Simulation summary

crystal; system; theory; shortest bond from adsorbate H to surface Ru [Å]; H-H bond length within the adsorbate [Å]
H2 adsorbed on Ru(0001) already carrying 5.9 CO adsorbates per square nanometre; 1.02 nm² of surface per periodic cell; rev-vdW-DF2; 1.75; 0.91